Relaxed structures from a DFT study of Co substituting for Si at the (101) twin boundary in MnP-type NiSi

They can include metastable forms and reference structures, such as a clean host or a free molecule. Learned potentials proposed many of the starting structures, and made any amorphous part.

A periodic cell (CoNi112Si111, net moment 2.2 μB), relaxed in r2SCAN with the first 40 atoms held:
224
Lattice="6.6893 7.5588 0 -6.6893 7.5588 0 0 0 26.6576" pbc="T T T"
Si -4.18 5.128 0.208
Si 2.509 5.129 0.208
Si -0.836 4.463 0.3
Ni -2.244 6.385 0.345
Ni 0.572 6.385 0.345
Ni 4.445 6.385 0.345
Si -0.836 12.023 0.3
Ni 0.572 13.943 0.345
Ni -2.636 4.137 1.7
Ni 0.964 4.137 1.699
Ni -2.636 11.696 1.7
Ni 0.964 11.696 1.699
Si 0.841 1.821 1.822
Ni -4.182 7.773 1.778
Ni 2.507 7.773 1.778
Si -2.514 9.378 1.822
Si 0.841 9.38 1.822
Si 4.175 9.378 1.822
Ni -0.835 7.816 1.908
Ni 5.854 7.816 1.908
Ni -0.835 4.036 24.75
Ni -0.835 11.595 24.75
Si -2.514 5.599 24.836
Si 0.841 5.6 24.835
Si 4.175 5.599 24.836
Si 0.841 13.159 24.835
Ni 2.507 3.994 24.88
Ni 2.507 11.553 24.88
Ni -5.725 7.917 24.958
Ni -2.636 7.916 24.958
Ni 0.964 7.916 24.958
Ni 4.053 7.916 24.958
Ni -2.244 2.605 26.313
Ni 0.572 2.605 26.313
Ni -2.244 10.165 26.313
Ni 0.572 10.164 26.313
Si -0.836 8.243 26.357
Si 5.853 8.243 26.357
Si -4.18 8.908 26.449
Si 2.509 8.908 26.449
Si -2.503 6.304 2.584
Si 0.834 6.301 2.585
Si 4.181 6.303 2.586
Si 0.83 13.862 2.584
Si -0.837 4.367 3.19
Si -0.835 11.926 3.188
Si 2.508 4.397 3.325
Si 2.508 11.965 3.311
Si -4.181 8.869 3.83
Si 2.507 8.853 3.828
Si -0.834 1.299 3.889
Si -0.837 8.857 3.891
Ni -2.507 2.862 4.019
Ni 0.826 2.869 4.035
Ni -2.5 10.427 4.036
Ni 0.833 10.422 4.019
Ni -4.182 6.615 4.129
Ni -0.833 6.572 4.141
Ni 2.505 6.601 4.139
Ni -0.837 14.132 4.138
Ni 4.173 8.202 5.449
Ni -0.845 4.368 5.495
Ni -5.836 8.229 5.468
Ni -2.519 8.226 5.464
Ni 0.846 8.204 5.458
Ni -0.819 11.927 5.491
Ni 2.509 11.931 5.536
Ni 2.507 4.364 5.561
Si 0.841 5.948 5.709
Si 4.178 5.938 5.687
Si -2.513 5.961 5.674
Si 0.846 13.528 5.686
Si 0.826 2.874 6.32
Si -2.494 10.429 6.315
Si 0.854 10.405 6.284
Si 4.164 10.4 6.278
Si -0.828 8.49 7.041
Si 2.507 8.475 7.043
Si 5.853 8.489 7.03
Si -4.18 8.52 7.054
Si -0.879 5.401 7.601
Si -0.785 12.961 7.591
Si -4.183 5.402 7.652
Si 2.505 5.401 7.72
Ni -0.891 3.123 7.845
Ni -5.839 6.999 7.831
Ni -2.522 6.999 7.787
Ni 0.821 6.982 7.823
Ni 4.195 6.981 7.771
Ni -0.79 10.678 7.846
Ni 2.516 3.15 7.902
Ni 2.516 10.697 7.868
Ni 0.694 4.758 9.106
Ni -2.352 12.278 9.084
Ni -2.505 4.752 9.202
Ni 0.836 12.347 9.196
Ni -4.182 8.523 9.325
Ni -0.808 8.483 9.327
Ni 2.503 8.466 9.312
Ni 5.832 8.473 9.306
Si 0.852 10.048 9.447
Si 0.808 2.511 9.453
Si 4.166 10.05 9.501
Si -2.488 10.088 9.546
Si 4.136 6.841 10.016
Si -2.509 6.969 10.017
Si -5.86 7.01 10.147
Si 0.901 6.88 10.169
Co 2.531 5.037 10.6
Si -4.182 5.077 10.751
Si -0.833 5.067 10.759
Si -0.834 12.611 10.753
Ni 0.751 3.528 11.441
Ni 0.85 11.098 11.421
Si -0.878 1.949 11.491
Si -0.822 9.528 11.515
Si 2.519 9.533 11.507
Si -4.183 9.633 11.519
Ni -2.514 3.586 11.561
Ni -0.968 7.22 11.637
Ni 5.694 7.207 11.634
Ni -4.049 7.257 11.628
Ni -2.444 11.155 11.63
Ni 2.676 7.255 11.668
Ni 2.143 4.948 13.028
Ni -0.588 4.98 13.003
Si 4.14 6.026 13.032
Si -5.86 6.914 13.002
Si 0.852 6.897 12.998
Ni -0.524 12.521 12.993
Ni 2.226 12.541 12.989
Si -2.522 6.221 13.115
Si 4.175 9.958 13.534
Si -2.502 9.917 13.564
Si 0.847 10.671 13.639
Ni -0.554 1.198 13.664
Si 0.814 3.118 13.653
Ni -0.542 8.735 13.679
Ni -4.472 8.757 13.671
Ni 2.224 8.756 13.679
Ni -0.995 3.428 15.031
Ni 2.632 3.409 15.037
Ni 4.171 7.322 15.038
Ni -0.962 10.98 15.026
Ni 2.649 10.991 15.033
Ni -2.513 7.368 15.099
Si -0.854 13.296 15.146
Si 2.517 5.722 15.153
Si -4.178 5.753 15.154
Si -0.853 5.75 15.161
Ni -5.867 7.306 15.228
Ni 0.848 7.292 15.228
Si -0.853 1.251 15.899
Si -4.196 8.813 15.918
Si -0.822 8.813 15.915
Si 2.514 8.811 15.909
Si 0.822 3.196 16.518
Si 0.84 10.754 16.519
Si -2.507 10.717 16.64
Si -2.514 3.153 16.657
Si 4.178 6.265 17.131
Si -2.51 6.269 17.153
Si 0.838 6.26 17.212
Si 0.829 13.824 17.207
Ni -0.836 4.701 17.358
Ni 2.505 4.696 17.356
Ni -0.833 12.258 17.351
Ni 2.501 12.264 17.355
Ni 0.818 0.991 17.465
Ni -2.506 8.516 17.462
Ni 0.842 8.547 17.468
Ni 4.18 8.508 17.464
Ni 0.829 3.199 18.829
Ni -4.181 6.914 18.781
Ni -0.841 6.909 18.788
Ni 2.517 6.912 18.784
Ni 5.839 6.909 18.785
Ni 0.832 10.759 18.83
Ni -2.512 3.204 18.881
Ni -2.509 10.757 18.87
Si -0.842 1.611 19.025
Si -4.188 9.178 19.002
Si -0.836 9.169 19.02
Si 2.506 9.178 19.01
Si -0.833 4.708 19.63
Si 2.506 4.71 19.622
Si -0.837 12.265 19.624
Si 2.502 12.274 19.623
Si -5.862 6.639 20.354
Si -2.508 6.635 20.359
Si 0.834 6.637 20.356
Si 4.182 6.63 20.362
Si 0.835 2.174 20.962
Si -2.508 9.723 20.975
Si 0.834 9.733 20.963
Si 4.181 9.725 20.98
Ni -4.184 8.143 21.111
Ni 2.507 8.143 21.114
Ni -2.516 4.432 21.2
Ni 0.843 4.434 21.196
Ni -0.834 8.143 21.153
Ni 5.853 8.144 21.155
Ni -2.515 11.987 21.201
Ni 0.839 11.993 21.195
Ni -0.836 2.793 22.518
Ni -4.184 10.387 22.523
Ni -0.837 10.351 22.518
Ni 2.504 10.387 22.523
Ni -5.861 6.644 22.628
Ni -2.506 6.642 22.628
Ni 0.83 6.644 22.629
Ni 4.184 6.643 22.63
Si -4.184 5.08 22.827
Si -0.837 5.08 22.772
Si 2.507 5.08 22.828
Si -0.838 12.637 22.772
Si -4.182 8.18 23.34
Si 2.507 8.18 23.342
Si -0.837 8.145 23.462
Si 5.853 8.146 23.464
Si 0.832 2.522 24.072
Si -2.507 10.082 24.073
Si 0.831 10.08 24.073
Si 4.183 10.082 24.073

A periodic cell (CoNi112Si111, net moment 2.1 μB), relaxed in r2SCAN with the first 40 atoms held:
224
Lattice="6.6893 7.5588 0 -6.6893 7.5588 0 0 0 26.6576" pbc="T T T"
Si -4.18 5.128 0.208
Si 2.509 5.129 0.208
Si -0.836 4.463 0.3
Ni -2.244 6.385 0.345
Ni 0.572 6.385 0.345
Ni 4.445 6.385 0.345
Si -0.836 12.023 0.3
Ni 0.572 13.943 0.345
Ni -2.636 4.137 1.7
Ni 0.964 4.137 1.699
Ni -2.636 11.696 1.7
Ni 0.964 11.696 1.699
Si 0.841 1.821 1.822
Ni -4.182 7.773 1.778
Ni 2.507 7.773 1.778
Si -2.514 9.378 1.822
Si 0.841 9.38 1.822
Si 4.175 9.378 1.822
Ni -0.835 7.816 1.908
Ni 5.854 7.816 1.908
Ni -0.835 4.036 24.75
Ni -0.835 11.595 24.75
Si -2.514 5.599 24.836
Si 0.841 5.6 24.835
Si 4.175 5.599 24.836
Si 0.841 13.159 24.835
Ni 2.507 3.994 24.88
Ni 2.507 11.553 24.88
Ni -5.725 7.917 24.958
Ni -2.636 7.916 24.958
Ni 0.964 7.916 24.958
Ni 4.053 7.916 24.958
Ni -2.244 2.605 26.313
Ni 0.572 2.605 26.313
Ni -2.244 10.165 26.313
Ni 0.572 10.164 26.313
Si -0.836 8.243 26.357
Si 5.853 8.243 26.357
Si -4.18 8.908 26.449
Si 2.509 8.908 26.449
Si -2.51 6.305 2.584
Si 0.834 6.303 2.584
Si 4.185 6.303 2.586
Si 0.83 13.859 2.586
Si -0.837 4.371 3.189
Si -0.836 11.922 3.205
Si 2.506 4.403 3.311
Si 2.508 11.961 3.312
Si -4.183 8.86 3.835
Si 2.505 8.86 3.834
Si -0.837 1.295 3.885
Si -0.838 8.868 3.885
Ni -2.502 2.863 4.019
Ni 0.825 2.864 4.02
Ni -2.51 10.427 4.036
Ni 0.832 10.427 4.036
Ni -4.188 6.608 4.136
Ni -0.837 6.579 4.136
Ni 2.506 6.609 4.134
Ni -0.835 14.125 4.145
Ni -0.835 4.373 5.496
Ni 2.493 4.368 5.534
Ni -5.851 8.205 5.46
Ni -2.51 8.226 5.464
Ni 0.833 8.229 5.468
Ni 4.179 8.203 5.45
Ni -0.833 11.924 5.521
Ni 2.518 11.927 5.537
Si 4.187 5.939 5.689
Si -2.502 5.961 5.675
Si 0.826 5.969 5.687
Si 0.83 13.507 5.71
Si -2.489 2.843 6.278
Si 0.812 2.849 6.285
Si -2.518 10.429 6.315
Si 0.84 10.432 6.321
Si -4.19 8.496 7.046
Si -0.837 8.515 7.048
Si 2.51 8.496 7.036
Si 5.854 8.471 7.039
Si -4.141 5.411 7.617
Si -0.839 5.396 7.638
Si 2.454 5.411 7.608
Si -0.837 12.954 7.706
Ni -5.844 6.982 7.825
Ni -2.496 7 7.788
Ni 0.815 7 7.832
Ni 4.165 6.982 7.772
Ni -0.848 3.136 7.865
Ni 2.461 3.124 7.851
Ni -0.847 10.706 7.896
Ni 2.562 10.686 7.851
Ni 4.032 4.719 9.085
Ni 0.97 12.317 9.107
Ni -2.507 4.754 9.203
Ni 0.831 4.79 9.197
Ni -4.21 8.485 9.327
Ni -0.835 8.523 9.325
Ni 2.531 8.474 9.308
Ni 5.861 8.468 9.313
Si 0.819 2.492 9.448
Si -2.528 10.087 9.546
Si 0.863 10.07 9.453
Si 4.195 10.051 9.502
Si 4.227 6.842 10.017
Si -2.508 6.97 10.018
Si 0.841 7.011 10.149
Si -5.924 6.879 10.171
Co -0.86 12.599 10.605
Si -4.185 5.068 10.757
Si -0.836 5.079 10.754
Si 2.507 5.053 10.751
Ni 0.822 3.541 11.422
Ni 0.919 11.088 11.441
Si -0.85 1.978 11.508
Si -4.197 9.529 11.517
Si 2.548 9.508 11.491
Si -0.836 9.633 11.518
Ni -2.507 3.588 11.563
Ni -4.052 7.221 11.637
Ni 2.667 7.208 11.634
Ni -0.97 7.259 11.631
Ni -2.574 11.156 11.631
Ni 5.683 7.26 11.673
Ni -0.554 4.983 12.99
Ni 2.196 4.963 12.993
Si 4.221 6.024 13.032
Si -5.869 6.899 12.999
Si 0.843 6.915 13.003
Ni -0.469 12.509 13.03
Ni 2.258 12.54 13.003
Si -2.497 6.22 13.115
Si 4.187 9.959 13.535
Si 0.826 3.114 13.64
Si -2.516 9.917 13.565
Ni -0.552 1.2 13.68
Ni -4.476 8.736 13.681
Ni -0.544 8.758 13.671
Ni 2.226 8.758 13.664
Si 0.859 10.678 13.654
Ni -0.977 3.434 15.032
Ni 2.634 3.422 15.029
Ni 4.189 7.322 15.037
Ni -0.96 10.97 15.036
Ni 2.667 10.987 15.033
Si 2.523 5.738 15.145
Ni -2.507 7.37 15.098
Si -4.167 5.751 15.161
Si -0.843 5.755 15.155
Ni -5.866 7.293 15.229
Ni 0.849 7.307 15.228
Si -0.848 13.283 15.155
Si -0.841 1.254 15.909
Si -4.195 8.814 15.916
Si -0.821 8.815 15.917
Si 2.526 8.81 15.901
Si 0.831 3.197 16.52
Si 0.849 10.755 16.518
Si -2.508 10.718 16.641
Si -2.501 3.153 16.657
Si 4.184 6.266 17.131
Si -2.507 6.27 17.153
Si 0.843 6.266 17.207
Si 0.834 13.82 17.212
Ni -0.829 4.706 17.355
Ni 2.506 4.7 17.351
Ni -0.831 12.255 17.356
Ni 2.509 12.261 17.358
Ni 0.828 0.989 17.469
Ni -2.507 8.517 17.462
Ni 4.186 8.508 17.464
Ni 0.852 8.551 17.465
Ni 0.834 3.201 18.831
Ni -4.177 6.914 18.784
Ni -0.838 6.911 18.785
Ni 2.521 6.913 18.781
Ni 5.843 6.91 18.788
Ni 0.838 10.758 18.829
Ni -2.506 3.205 18.881
Ni -2.508 10.758 18.87
Si -0.837 1.612 19.025
Si -4.184 9.178 19.007
Si -0.832 9.171 19.016
Si 2.511 9.178 19.011
Si -0.83 4.71 19.628
Si 2.509 4.712 19.62
Si -0.833 12.263 19.626
Si 2.505 12.274 19.625
Si -5.858 6.638 20.356
Si -2.504 6.636 20.359
Si 0.838 6.639 20.354
Si 4.184 6.63 20.363
Si 0.838 2.175 20.964
Si -2.505 9.724 20.975
Si 0.837 9.733 20.962
Si 4.183 9.726 20.98
Ni -4.181 8.143 21.112
Ni 2.51 8.143 21.114
Ni -2.512 4.433 21.2
Ni 0.845 4.435 21.195
Ni -0.831 8.145 21.152
Ni 5.856 8.144 21.155
Ni -2.513 11.988 21.201
Ni 0.842 11.993 21.197
Ni -0.835 2.793 22.518
Ni -4.182 10.387 22.523
Ni -0.835 10.352 22.517
Ni 2.506 10.388 22.524
Ni -5.859 6.644 22.629
Ni -2.503 6.643 22.628
Ni 0.832 6.644 22.628
Ni 4.186 6.643 22.63
Si -4.181 5.081 22.827
Si -0.835 5.08 22.772
Si 2.508 5.08 22.828
Si -0.836 12.638 22.773
Si -4.181 8.18 23.341
Si 2.508 8.181 23.342
Si -0.836 8.146 23.461
Si 5.853 8.146 23.464
Si 0.833 2.522 24.073
Si -2.505 10.082 24.073
Si 0.832 10.081 24.073
Si 4.184 10.082 24.073

A periodic cell (CoNi112Si111, net moment 2.2 μB), relaxed in r2SCAN with the first 40 atoms held:
224
Lattice="6.6893 7.5588 0 -6.6893 7.5588 0 0 0 26.6576" pbc="T T T"
Si -4.18 5.128 0.208
Si 2.509 5.129 0.208
Si -0.836 4.463 0.3
Ni -2.244 6.385 0.345
Ni 0.572 6.385 0.345
Ni 4.445 6.385 0.345
Si -0.836 12.023 0.3
Ni 0.572 13.943 0.345
Ni -2.636 4.137 1.7
Ni 0.964 4.137 1.699
Ni -2.636 11.696 1.7
Ni 0.964 11.696 1.699
Si 0.841 1.821 1.822
Ni -4.182 7.773 1.778
Ni 2.507 7.773 1.778
Si -2.514 9.378 1.822
Si 0.841 9.38 1.822
Si 4.175 9.378 1.822
Ni -0.835 7.816 1.908
Ni 5.854 7.816 1.908
Ni -0.835 4.036 24.75
Ni -0.835 11.595 24.75
Si -2.514 5.599 24.836
Si 0.841 5.6 24.835
Si 4.175 5.599 24.836
Si 0.841 13.159 24.835
Ni 2.507 3.994 24.88
Ni 2.507 11.553 24.88
Ni -5.725 7.917 24.958
Ni -2.636 7.916 24.958
Ni 0.964 7.916 24.958
Ni 4.053 7.916 24.958
Ni -2.244 2.605 26.313
Ni 0.572 2.605 26.313
Ni -2.244 10.165 26.313
Ni 0.572 10.164 26.313
Si -0.836 8.243 26.357
Si 5.853 8.243 26.357
Si -4.18 8.908 26.449
Si 2.509 8.908 26.449
Si -2.506 6.304 2.585
Si 0.833 6.301 2.582
Si 4.183 6.302 2.585
Si 0.831 13.86 2.583
Si -0.837 4.366 3.19
Si -0.835 11.923 3.192
Si 2.507 4.398 3.314
Si 2.508 11.961 3.312
Si -4.185 8.859 3.829
Si 2.508 8.856 3.828
Si -0.838 1.296 3.884
Si -0.833 8.857 3.886
Ni -2.506 2.862 4.021
Ni 0.826 2.862 4.022
Ni -2.504 10.42 4.022
Ni 0.832 10.421 4.023
Ni -4.186 6.605 4.131
Ni -0.833 6.568 4.136
Ni 2.504 6.602 4.13
Ni -0.835 14.125 4.136
Ni -2.514 8.21 5.447
Ni 4.175 8.209 5.44
Ni -0.836 4.36 5.494
Ni 2.505 4.36 5.539
Ni -5.853 8.206 5.453
Ni 0.849 8.206 5.454
Ni -0.831 11.919 5.497
Ni 2.509 11.918 5.535
Si -2.507 5.944 5.672
Si 0.836 5.944 5.694
Si 4.182 5.939 5.672
Si 0.835 13.503 5.693
Si -2.507 2.844 6.287
Si 0.82 2.848 6.296
Si -2.507 10.414 6.289
Si 0.846 10.407 6.297
Si -4.185 8.49 7.021
Si -0.833 8.485 7.015
Si 2.515 8.476 7.046
Si 5.847 8.471 7.04
Si -4.175 5.385 7.644
Si -0.847 5.378 7.63
Si -0.849 12.956 7.649
Si 2.518 5.405 7.663
Ni 4.181 6.964 7.734
Ni 2.504 3.129 7.848
Ni -5.846 6.969 7.804
Ni -2.51 6.975 7.776
Ni 0.822 6.969 7.804
Ni -0.835 10.685 7.843
Ni -0.857 3.123 7.857
Ni 2.526 10.685 7.862
Ni -2.507 12.254 9.144
Ni -2.507 4.704 9.194
Ni 0.834 4.779 9.177
Ni 0.833 12.338 9.177
Ni -0.744 0.943 9.302
Ni -4.186 8.475 9.289
Ni -0.832 8.474 9.288
Ni 2.414 8.503 9.303
Si 0.86 2.514 9.445
Si 0.808 10.074 9.445
Si 4.18 9.937 9.498
Si -2.508 10.037 9.47
Si -2.509 6.925 10.004
Si -5.839 6.965 10.109
Si 0.819 6.964 10.109
Co 4.18 7.008 10.139
Si -4.182 5.03 10.74
Si -0.836 5.031 10.74
Si 2.559 5.156 10.711
Si -0.889 12.716 10.712
Ni 0.879 3.572 11.416
Ni 0.79 11.132 11.416
Si -0.812 1.974 11.5
Ni -2.509 3.546 11.502
Si -4.164 9.537 11.504
Si -0.857 9.537 11.504
Si 2.48 9.533 11.501
Ni -2.51 11.155 11.486
Ni -4.058 7.215 11.619
Ni -0.962 7.216 11.62
Ni 2.45 7.244 11.699
Ni 5.91 7.244 11.7
Ni -4.38 4.957 12.982
Ni -0.637 4.957 12.983
Ni 2.302 4.986 12.978
Si 4.179 6.45 13.049
Ni -0.633 12.545 12.979
Si -2.51 6.342 13.147
Si -5.792 6.852 13.106
Si 0.773 6.853 13.105
Si 4.181 10.102 13.523
Si -2.509 10.171 13.511
Si 0.851 3.123 13.612
Si 0.82 10.681 13.612
Ni -0.586 1.222 13.696
Ni -4.386 8.765 13.685
Ni -0.633 8.765 13.684
Ni 2.258 8.781 13.696
Ni -0.941 3.449 15.043
Ni 2.624 3.467 15.041
Ni -0.953 11.027 15.04
Ni 2.612 11.007 15.044
Si 2.517 5.791 15.129
Ni 4.179 7.398 15.123
Si -0.848 13.35 15.13
Si -4.178 5.761 15.155
Si -0.844 5.762 15.155
Ni -2.511 7.366 15.161
Ni -5.836 7.347 15.266
Ni 0.817 7.347 15.266
Si -0.823 1.29 15.93
Si 2.496 8.849 15.931
Si -4.175 8.862 15.925
Si -0.843 8.862 15.923
Si 0.843 3.223 16.541
Si 0.827 10.782 16.541
Si -2.508 3.187 16.644
Si -2.508 10.753 16.651
Si -2.509 6.275 17.184
Si 0.835 6.284 17.226
Si 4.181 6.29 17.151
Si 0.835 13.843 17.226
Ni -0.827 4.714 17.366
Ni 2.507 4.728 17.364
Ni -0.835 12.287 17.364
Ni 2.499 12.272 17.366
Ni 0.844 1.014 17.483
Ni -2.507 8.539 17.478
Ni 4.183 8.541 17.471
Ni 0.825 8.573 17.483
Ni 0.836 3.215 18.845
Ni -4.176 6.927 18.797
Ni -0.844 6.924 18.801
Ni 2.516 6.93 18.792
Ni 5.843 6.926 18.796
Ni 0.83 10.773 18.845
Ni -2.509 3.214 18.877
Ni -2.509 10.776 18.882
Si -0.836 1.627 19.028
Si -4.181 9.193 19.021
Si -0.839 9.185 19.035
Si 2.505 9.194 19.015
Si -0.834 4.716 19.635
Si 2.507 4.726 19.629
Si -0.836 12.279 19.634
Si 2.505 12.281 19.631
Si -5.858 6.65 20.363
Si -2.507 6.643 20.37
Si 0.834 6.65 20.362
Si 4.183 6.645 20.368
Si 0.836 2.183 20.971
Si -2.507 9.735 20.984
Si 0.835 9.742 20.971
Si 4.182 9.735 20.981
Ni -4.182 8.152 21.12
Ni 2.508 8.153 21.118
Ni -2.515 4.441 21.207
Ni 0.843 4.445 21.202
Ni -0.835 8.153 21.162
Ni 5.855 8.153 21.16
Ni -2.515 12.001 21.207
Ni 0.841 12.003 21.202
Ni -0.837 2.798 22.521
Ni 2.506 2.834 22.528
Ni -0.836 10.357 22.522
Ni 2.506 10.393 22.527
Ni -5.86 6.649 22.634
Ni -2.505 6.648 22.635
Ni 0.83 6.649 22.634
Ni 4.185 6.649 22.634
Si -4.183 5.085 22.832
Si -0.836 5.085 22.776
Si 2.508 5.085 22.832
Si -0.837 12.644 22.776
Si -4.182 8.185 23.346
Si 2.508 8.185 23.345
Si -0.836 8.149 23.468
Si 5.853 8.15 23.467
Si 0.832 2.524 24.075
Si -2.506 10.084 24.076
Si 0.832 10.082 24.075
Si 4.183 10.084 24.075

A periodic cell (CoNi112Si111, net moment 2.1 μB), relaxed in r2SCAN with the first 40 atoms held:
224
Lattice="6.6893 7.5588 0 -6.6893 7.5588 0 0 0 26.6576" pbc="T T T"
Si -4.18 5.128 0.208
Si 2.509 5.129 0.208
Si -0.836 4.463 0.3
Ni -2.244 6.385 0.345
Ni 0.572 6.385 0.345
Ni 4.445 6.385 0.345
Si -0.836 12.023 0.3
Ni 0.572 13.943 0.345
Ni -2.636 4.137 1.7
Ni 0.964 4.137 1.699
Ni -2.636 11.696 1.7
Ni 0.964 11.696 1.699
Si 0.841 1.821 1.822
Ni -4.182 7.773 1.778
Ni 2.507 7.773 1.778
Si -2.514 9.378 1.822
Si 0.841 9.38 1.822
Si 4.175 9.378 1.822
Ni -0.835 7.816 1.908
Ni 5.854 7.816 1.908
Ni -0.835 4.036 24.75
Ni -0.835 11.595 24.75
Si -2.514 5.599 24.836
Si 0.841 5.6 24.835
Si 4.175 5.599 24.836
Si 0.841 13.159 24.835
Ni 2.507 3.994 24.88
Ni 2.507 11.553 24.88
Ni -5.725 7.917 24.958
Ni -2.636 7.916 24.958
Ni 0.964 7.916 24.958
Ni 4.053 7.916 24.958
Ni -2.244 2.605 26.313
Ni 0.572 2.605 26.313
Ni -2.244 10.165 26.313
Ni 0.572 10.164 26.313
Si -0.836 8.243 26.357
Si 5.853 8.243 26.357
Si -4.18 8.908 26.449
Si 2.509 8.908 26.449
Si -2.505 6.303 2.585
Si 0.833 6.302 2.584
Si 4.184 6.304 2.586
Si 0.833 13.861 2.585
Si -0.835 4.367 3.194
Si -0.835 11.928 3.195
Si 2.509 4.403 3.316
Si 2.508 11.961 3.317
Si -4.179 8.862 3.829
Si 2.507 8.862 3.833
Si -0.838 1.303 3.884
Si -0.829 8.861 3.883
Ni -2.505 2.866 4.032
Ni 0.831 2.867 4.025
Ni -2.499 10.426 4.024
Ni 0.831 10.426 4.034
Ni -4.181 6.609 4.132
Ni -0.832 6.573 4.138
Ni 2.506 6.611 4.137
Ni -0.833 14.134 4.14
Ni -2.501 8.213 5.445
Ni -0.825 4.368 5.503
Ni 2.512 4.374 5.543
Ni -5.847 8.218 5.451
Ni 0.843 8.222 5.471
Ni 4.179 8.218 5.464
Ni -0.832 11.929 5.505
Ni 2.51 11.925 5.545
Si -2.5 5.947 5.678
Si 0.839 5.961 5.699
Si 4.187 5.954 5.683
Si 0.837 13.518 5.698
Si -2.495 2.865 6.304
Si 0.842 2.863 6.3
Si -2.503 10.416 6.29
Si 0.826 10.43 6.315
Si -0.822 0.936 7.035
Si -4.176 8.499 7.005
Si -0.835 8.5 7.04
Si 2.509 8.504 7.04
Si -4.175 5.411 7.644
Si -0.832 5.393 7.638
Si -0.828 12.957 7.64
Si 2.516 5.407 7.658
Ni -5.853 6.983 7.823
Ni -2.497 6.982 7.772
Ni 0.837 6.991 7.826
Ni 4.187 6.992 7.782
Ni -0.82 3.133 7.874
Ni 2.526 3.147 7.859
Ni -0.865 10.697 7.882
Ni 2.52 10.702 7.875
Ni -2.511 4.738 9.195
Ni 0.836 4.793 9.182
Ni 4.202 4.757 9.193
Ni -4.179 8.477 9.229
Ni 0.864 12.352 9.195
Ni -0.815 0.928 9.303
Ni -0.838 8.503 9.311
Ni 2.498 8.49 9.307
Si 0.832 10.061 9.44
Si 0.882 2.485 9.489
Si 4.191 10.044 9.503
Si -2.561 10.069 9.611
Si 4.181 6.95 10.014
Si -2.526 6.977 9.999
Si 0.836 6.984 10.145
Si -5.792 7.05 10.162
Si -0.853 5.073 10.741
Si -0.78 12.664 10.735
Si -4.17 5.033 10.765
Si 2.523 4.998 10.752
Ni 0.76 3.617 11.401
Ni 0.82 11.091 11.422
Si -0.806 1.97 11.5
Si -0.876 9.531 11.506
Si 2.513 9.536 11.504
Co -4.092 9.616 11.513
Ni -2.49 3.57 11.561
Ni -0.99 7.211 11.634
Ni 2.646 7.205 11.635
Ni 5.725 7.225 11.632
Ni -2.366 11.293 11.632
Ni -3.986 7.162 11.665
Ni 2.222 4.943 12.981
Ni -0.566 4.983 13.005
Si -5.814 6.943 12.989
Si 0.835 6.89 13.01
Ni 2.226 12.503 13.001
Ni -0.487 12.563 13.004
Si 4.197 6.112 13.085
Si -2.512 6.153 13.141
Si -2.566 9.868 13.462
Si 4.18 9.955 13.534
Si 0.846 3.095 13.591
Si 0.825 10.664 13.639
Ni -0.552 1.189 13.669
Ni -4.503 8.738 13.733
Ni -0.558 8.736 13.667
Ni 2.224 8.743 13.666
Ni -0.962 3.421 15.02
Ni 2.639 3.413 15.035
Ni -1.007 10.961 14.996
Ni 2.636 10.972 15.03
Si 2.515 5.726 15.143
Ni -2.526 7.344 15.107
Ni 4.177 7.331 15.07
Si -4.192 5.734 15.159
Si -0.847 5.746 15.163
Ni -5.881 7.279 15.24
Ni 0.843 7.298 15.23
Si -0.864 13.276 15.168
Si -0.84 1.251 15.905
Si -4.202 8.806 15.935
Si -0.841 8.806 15.902
Si 2.507 8.81 15.906
Si 0.833 3.187 16.517
Si 0.815 10.747 16.505
Si -2.506 3.155 16.638
Si -2.515 10.708 16.642
Si 4.173 6.259 17.148
Si -2.516 6.255 17.156
Si 0.836 6.261 17.21
Si 0.82 13.812 17.22
Ni -0.831 4.696 17.354
Ni 2.497 4.693 17.355
Ni -0.844 12.244 17.359
Ni 2.494 12.249 17.353
Ni 0.818 0.982 17.479
Ni -2.51 8.506 17.466
Ni 0.831 8.547 17.461
Ni 4.179 8.507 17.458
Ni 0.828 3.194 18.831
Ni -4.183 6.905 18.785
Ni -0.846 6.904 18.788
Ni 2.512 6.911 18.783
Ni 5.836 6.906 18.794
Ni 0.825 10.753 18.824
Ni -2.514 3.199 18.869
Ni -2.513 10.753 18.872
Si -0.846 1.608 19.025
Si -4.189 9.171 19.008
Si -0.84 9.163 19.02
Si 2.501 9.176 19.003
Si -0.836 4.702 19.627
Si 2.502 4.706 19.621
Si -0.84 12.26 19.63
Si 2.499 12.264 19.621
Si -5.863 6.634 20.357
Si -2.511 6.63 20.36
Si 0.831 6.634 20.355
Si 4.176 6.626 20.363
Si 0.833 2.17 20.964
Si -2.511 9.72 20.977
Si 0.832 9.731 20.96
Si 4.178 9.723 20.975
Ni -4.186 8.138 21.114
Ni 2.504 8.142 21.111
Ni -2.518 4.428 21.199
Ni 0.84 4.431 21.196
Ni -0.836 8.14 21.154
Ni 5.85 8.141 21.155
Ni -2.519 11.985 21.203
Ni 0.838 11.99 21.196
Ni -0.838 2.791 22.517
Ni -4.185 10.385 22.524
Ni -0.838 10.35 22.517
Ni 2.503 10.386 22.522
Ni -5.862 6.642 22.63
Ni -2.507 6.641 22.629
Ni 0.828 6.642 22.629
Ni 4.182 6.641 22.63
Si -4.184 5.079 22.827
Si -0.839 5.077 22.771
Si 2.505 5.078 22.829
Si -0.839 12.636 22.772
Si -4.183 8.179 23.342
Si 2.506 8.18 23.341
Si -0.837 8.144 23.462
Si 5.851 8.145 23.464
Si 0.831 2.522 24.072
Si -2.507 10.082 24.073
Si 0.83 10.08 24.072
Si 4.182 10.082 24.073
